1. hydroxylated α-Al<sub>2</sub>O<sub>3</sub>(0001) (15.3 bridging OH/nm²), band of the bend of OH bonded to two Al (the 6th highest in wavenumber of 7 such; 3 modes per cell) at the reacting site before the step O-H* + (O)2MoF4* → (O)3MoF3* + HF (earlier: MoF6 binds at O-H and loses F as HF, then the grafted group loses F as HF to another O-H), 1.4 nm² cell: GGA-PBEsol (remark: such values missed their lab check in r2SCAN+rVV10; less sure, as it couples to atoms that were held) intensity-weighted average harmonic wavenumber 658 cm⁻¹
2. monoclinic HfO<sub>2</sub>(001) hydroxylated to 7.6 bridged OH groups/nm², Hf atom (in C7H12HfNO; bonded to O, N and 5 C, and to 3 O of the surface) of the adsorbed product of the step O-Hf(C5H5)(NMe2)2* + H2O → O-Hf(C5H5)(NMe2)(OH)* + HNMe2 (earlier: HfCp(NMe2)3 binds at O-H and loses NMe2 as HNMe2), coverage 0.95 per nm²: PBEsol ΔSCF on r2SCAN+rVV10 geometries (remark: its lab check passed, but had no case like this; its calibration, in a metal, may not carry over; the product may have lower forms; less sure for a transition metal in a compound) Hf 4f7/2 binding energy (referenced to the vacuum level of the adsorbate-free surface, calibrated to one measured line) 21.19 eV
3. amorphous In-Ga-Zn oxide (In:Ga:Zn = 3:1:1), Zn atom (neighbours O at 1.91, 1.93 and 1.94 Å; nearest metal Zn at 3.14 Å; 2.66 Å from the defect) at an O vacancy (charge +2; the missing O was bonded to 3 In and 1 Zn; nearest metals In at 2.2 Å, In at 2.4 Å, Zn at 2.7 Å, In at 2.7 Å and Zn at 2.9 Å): r²SCAN (remark: such values missed their lab check; a learned potential made the glass) ⁶⁷Zn NMR quadrupolar coupling parameter C_Q 48.6 MHz, asymmetry parameter η of the electric field gradient tensor 0.22
4. fluorinated hexagonal wurtzite (P6_3mc) ZnO(10-10) with 11.9 F/nm², ligand transfer F* + CH3COOH → CH3COO* + HF, which hands CH3COO to a top Zn atom (originally bonded to 4 F and 1 O), 1.34 nm² cell: ωB97M-V//r2SCAN+rVV10 (remark: r2SCAN+rVV10 missed its lab check on barriers; a lower path may exist; the surface is metastable, as it has a lower form) intrinsic activation energy (relative to the adsorbed reactant) 0.60 eV, relative energy of the transition state, with the separated reactants as zero -0.65 eV, transition-state energy relative to the adsorbed products 0.12 eV, overall barrier including desorption (largest rise from any state to a later one) 0.92 eV
5. wurtzite GaN, scandium-vacancy pair (ScGa–VGa), charge 0, spin 3/2, about Cs symmetry, nucleus: Sc with 4 N at 1.99 to 2.11 Å, part of the defect, 4.63 Å from the atom with the most spin: HSE06 (remark: not checked against measurements; the sign means little, as η is near 1) eQV_zz/h at the ⁴⁵Sc nucleus 13.2 MHz, η<sub>Q</sub> 0.96
6. Ru(cymene)(chd) adsorbed on Ru(0001) precovered with 7.5 O per nm², 1.59 nm² cell, chd: 1,3-cyclohexadiene, cymene: p-cymene: RPBE//rev-vdW-DF2 (remark: the same calculation in rev-vdW-DF2 missed its lab check on clean surfaces; includes a transfer of charge that depends on the cell, and is probably overstated; it binds differently on the clean surface) adsorption energy difference from the bare surface (positive if weaker) -0.97 eV
7. tetragonal (P42/nmc) Hf0.5Zr0.5O2 with Y on 6.25% of the cation sites and Ta on 6.25% of the cation sites, clamped to the polar phase's (001) plane at -2% biaxial strain, in its own lowest orientation, one quasi-random Hf14Zr14Y2Ta2O64 cell: r²SCAN (remark: the same calculation in r2SCAN+rVV10 missed its lab check; the tetragonal cell has distorted in this method) total energy relative to the ferroelectric orthorhombic (Pca2_1) film 18.4 meV per formula unit
8. β-phase Si<sub>3</sub>N<sub>4</sub>(0001) with mixed surface termination, 6.0 NH<sub>2</sub> plus 6.0 NH per nm², etch step (*N)2(*NH)SiF + HCl(g) → (*N)(*NH)SiClF + *NH (HCl breaking the Si-N back bond (to *N)), 1.50 nm² cell: ωB97M-V//r2SCAN+rVV10 (remark: r2SCAN+rVV10 missed its lab check on barriers; a higher saddle may lie on the way; the saddle covers only a later part of the step; the saddle covers only part of the step) transition-state energy relative to the final state, E<sub>TS</sub> − E<sub>FS</sub> 0.25 eV
9. product complex of the gas-phase protolysis MnCp2 + HCOOH → Mn(HCOO)Cp + CpH, sextet: ωB97M-V//ωB97X-D3(BJ) (remark: not checked against measurements; a ground state's spin is unsure) H − H(separated reactants) at 298 K -75.5 kJ mol⁻¹
10. diamond cubic Si [Fd-3m, no. 227], manganese substitutional (MnSi), charge +1, 2 unpaired electrons: r²SCAN distance between Mn and its 4 nearest Si neighbours 2.42 Å, Mn–Si bond-stretching force constant (4 nearest Si neighbours) 5.9 eV/Å²
11. amorphous In-Ga-Zn-O (In:Ga:Zn = 1:2:1), O atom (neighbours Ga at 1.85 Å (which has 4 O), Ga at 1.94 Å (5 O), In at 2.20 Å (6 O)), defect-free, quenched sample 6, 1 eV broadening, energy scale calibrated to ZnO's measured peak: r2SCAN with a full core hole (remark: such values missed their lab check; a learned potential made the glass) O K-edge absorption threshold (taken at a cross-section of 0.25 Mb) 532.03 eV, O K-edge XAS centroid (528–548 eV) 538.82 eV, photon energy of the 1st of 3 absorption maxima at the oxygen K edge 534.1 eV, E<sub>peak</sub> (O K-edge XAS, 2nd of 3 peaks) 538.5 eV, position of the 3rd of 3 oxygen K-edge X-ray absorption peaks 541.0 eV
12. a bilayer of boron phosphide on MoSSe (Se-Mo-S from the bottom) sliding from AbA Bc to AbA Ca stacking, sites lettered from the bottom, anions in capitals, strained to a common lattice: rev-vdW-DF2 (remark: not checked against measurements) a-axis lattice constant 3.218 Å
13. the reaction SiH4* → SiH3* + H* on Ni/Si-terminated NiSi(111) precovered with 2.6 PF3 per nm², 1.16 nm² cell: RPBE//rev-vdW-DF2 reverse activation barrier from the separately adsorbed products 1.59 eV, E<sub>TS</sub> relative to the gas-phase reactant 0.62 eV
14. amorphous indium gallium oxide with an atomic In:Ga ratio of 1:1, Ga atom (bonded to 4 O; 3.60 Å from the defect) at an O vacancy with one H 2.1 Å away (charge -1; as H on metal; the missing O was bonded to 3 Ga; the metals nearest to the vacant site are Ga at 1.7 Å, In at 1.7 Å, Ga at 2.7 Å, Ga at 3.3 Å and Ga at 3.4 Å): LAK on r2SCAN geometries (remark: such values missed their lab check; a learned potential made the glass; metals trap two of the electrons, and in HSE06 such forms are almost never as stable as charge +1; includes a lasting rearrangement of the glass) quadrupole interaction constant C_Q of the ⁷¹Ga nucleus 14.1 MHz
15. Co(tmeda)Cl<sub>2</sub>* + SiCl<sub>3</sub>* → Co(tmeda)Cl* + SiCl<sub>4</sub>* on the Si-terminated CoSi<sub>2</sub>(111) surface, tmeda: tetramethylethylenediamine: harmonic transition-state theory on RPBE//rev-vdW-DF2 (remark: close to its periodic image, so may depend on the cell's size; further bonds break past the saddle) 200 °C forward rate constant per site at unit coverages, log10(k/s⁻¹) 5.1, 300 °C forward rate constant per site at unit coverages, log10(k/s⁻¹) 6.3, 400 °C forward rate constant per site at unit coverages, log10(k/s⁻¹) 7.2
16. an O vacancy near the interface of amorphous La2O3 on amorphous SiO2, 1.5 Å into the amorphous La2O3 from interface 2, at a site bonded to 4 La: HSE06 (remark: one site in one model; a lower electronic state wasn't relaxed; a nearby site is lower; a lower state of another sort isn't counted; not converged with the cell's size; a lower structure may be missing; this method missed its lab check) effective correlation energy U for defect charge q = +1 0.15 eV
17. La,H-codoped t-ZrO<sub>2</sub> (P42/nmc) with 3.12% La on the cation sublattice and 1.56% H on the anion sublattice, stress-free, one quasi-random Zr31LaO63H cell: r²SCAN (remark: the same calculation in r2SCAN+rVV10 missed its lab check) E − E_Pca2_1 34.6 meV per formula unit
18. isolated Pd adatom at the A step of stepped Hf(0001) (square microfacet): RPBE (remark: the slab's magnetism may be an artefact) E(step foot) − E(terrace) -0.336 eV
19. W_6 on NH-terminated TiN(111), NH filling every site of the next N layer: r2SCAN+rVV10 (remark: an idealized termination; this method missed its lab check; reactions weren't searched for, so a lower one may exist) energy of the configuration with broken surface bonds relative to the lowest-energy intact one -7.10 eV
20. Ru(0001)/bcc Ta(110) CSL heterointerface containing S, one solute atom per 0.76 nm², matched at 6:5 surface cells, rotated by 19.5°, Ta strained by 0.2% and -1.8%: RPBE (remark: the same calculation in r2SCAN missed its lab check; an idealized interface, with no sites tried inside the Ta; the conductor would break within itself first) change in Griffith work of interfacial separation per solute atom (Rice-Wang, negative if embrittling), solute on the tantalum fracture surface -3.81 eV
21. the reaction Al(CH3)3* + MoF6* → Al(CH3)3F* + MoF5* on Mo(111): harmonic transition-state theory on optB88-vdW//rev-vdW-DF2 (remark: the same calculation in rev-vdW-DF2 missed its lab check on barriers; the path may rise further; a lower minimum lies just before the saddle; only an estimate, as no saddle converged; further bonds break past the saddle) 200 °C forward rate constant per site at unit coverages, log10(k/s⁻¹) 9.7, 300 °C forward rate constant per site at unit coverages, log10(k/s⁻¹) 9.9, 400 °C forward rate constant per site at unit coverages, log10(k/s⁻¹) 10.1
22. amorphous indium zinc oxide with an atomic In:Zn ratio of 1:5, O atom (bonded to 1 In and 3 Zn; 2.95 Å from the defect) at an O vacancy holding two H (charge +2; as one H on metal and a hydroxyl; the missing O was bonded to 4 Zn; nearest metals Zn at 1.9 Å, Zn at 2.0 Å, Zn at 2.2 Å, Zn at 2.4 Å and Zn at 2.7 Å): LAK on r2SCAN geometries (remark: such values missed their lab check; a learned potential made the glass) nuclear quadrupole coupling constant C_Q of ¹⁷O 2.75 MHz
23. Mg1 Se4 Zn3 [P-43m, no. 215], substitutional vanadium impurity at the zinc site, an ordered alloy: HSE06 (remark: this method missed its lab check) most positive thermodynamically stable charge state 1 e, minimum stable charge q<sub>min</sub> 0.00 e
24. Hf1 O4 Zr1 [Pc, no. 7], aluminum-tantalum pair (AlZr–TaHf), polar orthorhombic phase, Hf and Zr in alternate (001) planes, charge +1, spin 1/2, about C1 symmetry, nucleus: O with 1 Ta at 2.04 Å and 2 Zr at 2.04 to 2.33 Å, 2.67 Å from the atom with the most spin: r2SCAN on HSE06 geometries (remark: a lower, rearranged state exists) ¹⁷O quadrupolar coupling constant C<sub>Q</sub> 2.17 MHz, net unpaired spin inside the atomic Voronoi polyhedron 0.062 electrons